crystal, symmetry, functional, energy of formation [eV/atom]
Ti3W2Zn, P4/mmm, PET-OMat-S (machine-learned potential), 0.0